Calculated properties

| Crystal | Symmetry | System | Theory | Remark | Result |
|---|---|---|---|---|---|
| Sb on Si's site near the interface of SiO2 on Si0.75Ge0.25(001) strained to Si | - | 1.7 Å into the amorphous SiO2 from interface 1, at a site bonded to 4 O | HSE06 | one site in one model | total spin moment in charge state -1 0.00 Bohr magnetons; nearest-neighbour distance of the Sb atom (Sb–O), q = -1 1.950 Å; q_IAO(Sb), charge state -1 1.55 e |
| Mo((CH3)3CN)2(CH3NCH2)(N(CH3)2) adsorbed on Mo/Si-terminated tetragonal MoSi2(110) | - | - | optB88-vdW//rev-vdW-DF2 | the same calculation in rev-vdW-DF2 missed its lab check | formation energy taking Mo(s), CH₄(g), NH₃(g) and H₂(g) as the reference states 7.23 eV |
| fourth intermediate in the aqueous cleavage of the Si-N bond of Si(NH2)3-NH2 (a cluster model of silicon nitride) by H2F3⁻ | - | 3 further explicit waters, etchant at 1 mol/L, associative path; at this point: adduct | ωB97M-V/SMD//B3LYP-D4 | - | Si-N Wiberg bond order (bond to the leaving group) 0.53; IAO partial charge of the central Si 1.79 e; IAO atomic charge on the departing N atom -0.81 e; Si-F Wiberg bond order (new bond) 0.49 |
| threefold-coordinated Si atom bonded to two Si and one O, close to the HfO₂/Si(001) interface | - | 0.6 Å into the Si from interface 2, the lower (001) face of Si against HfO2, total charge 0, reaction: Si• + H2O → Si-OH + H | LC-ωPBE | one path at one site in one model; the released atom ends up bonded, not free; an end point may not be fully relaxed; not checked against measurements | E_FS relative to neutral DB + H₂O(g) -0.65 eV |
| wurtzite GaN | - | Al_Ga–Mn_Ga complex, charge +1, spin 3/2, about C1 symmetry, nucleus: Ga with 4 N at 1.93 to 2.00 Å, 3.22 Å from the atom with the most spin | DD-PBE0 on HSE06 geometries | - | ⁶⁹Ga quadrupolar coupling constant C_Q 15.1 MHz; Voronoi atomic spin population ρ 0.011 electrons |
| a single Zr adatom on monolayer MoTe2 | - | - | HSE06//r2SCAN+rVV10 | the same calculation in r2SCAN+rVV10 missed its lab check on barriers | minimum activation energy for surface diffusion by hopping 0.510 eV |
| mixed Cl/F-terminated Ge(100)-(2×1), made from the one-Cl-per-dimer-atom surface by replacing 6.3 Cl per nm² with F | - | surface unit cell of 1.28 nm² | HSE06//r2SCAN+rVV10 | r2SCAN+rVV10 missed its lab check on level shifts | change in the vacuum level from the unmodified surface, with potentials aligned deep in the slab 0.88 eV |
| NiSi | Pnma | Ga-O pair (Ga on Si's site and O off-centre on a vacant Ni site), MnP type structure, 96-site supercell, 2.95 Å apart, on lattice sites 2.26 Å apart, sharing no host neighbours, O beside 3 Si | PBEsol on rescaled r2SCAN geometries | not checked against measurements; may include binding to the vacancy beside O | binding energy E_b (positive values indicate an attractive interaction) 0.183 eV |